Calculated properties

* orthorhombic Cu2NiHf3 (Cmmm, no. 65): r2SCAN electronic DOS at the Fermi energy 1.01 per eV per atom
* tetragonal Ni12VTi3 (P4/mmm, no. 123): r2SCAN electronic DOS at the Fermi energy 0.27 per eV per atom
* Ca2MnNi3Ge4 (P-4m2): r2SCAN electronic DOS at the Fermi energy 0.48 per eV per atom
* monoclinic Au4CuGe (C2/m, no. 12): r2SCAN electronic DOS at the Fermi energy 0.29 per eV per atom
* InTa3S6 (P63/mcm): r2SCAN electronic DOS at the Fermi energy 0.42 per eV per atom
* orthorhombic In3Ag3Sc2 (Pmmm, no. 47): r2SCAN electronic DOS at the Fermi energy 0.69 per eV per atom
* La2Mg6Ag (C2/m): r2SCAN electronic DOS at the Fermi energy 0.49 per eV per atom
* tetragonal Ag2Mg5La3 (P4/mbm, no. 127): r2SCAN electronic DOS at the Fermi energy 0.66 per eV per atom